formula  space group  system  method  remark  specific surface energy [J/m2]
(001) Ag2Mg4Ca surface  P42/mnm  film 4.5 angstroms in thickness  r2SCAN  -  0.85
(010) HgK2SeTe surface  P21/m  film 9.1 angstroms in thickness  HISS+SOC  doubtful: it includes the strain energy of another functional's geometry  0.25